First-principles data

Compound & System & Theory & Remark & E$_{TS}$(covered) − E$_{TS}$(clean), both relative to the gas phase [eV] \\
\hline
H$_2$(ads) → 2 H(ads) on Cp-covered Ru(10$\bar{1}$5) (2.4 Cp nm⁻²) & 1.69 nm² cell & RPBE//rev-vdW-DF2 & the search may have missed a lower arrangement of the layer; the clean surface's cell may differ in width & 0.06 \\
SiCH3* → CH3* + Si* on Mo(110) already carrying 12.5 × 10¹⁴ C adatoms/cm² & lateral cell area: 1.12 nm² & rev-vdW-DF2 & this method missed its lab check on clean surfaces' barriers; the layer has a lower arrangement that the search missed; the barrier may be too high, as the path starts above the reactants' lowest state; the surface itself rearranges; counts from the reactant's rearranged layer; the top may be too high, as its layer is in a higher form than the reactant's; may include a further rebuilding of the surface; the barrier may be too low, as DFT didn't follow the whole path & 0.10 \\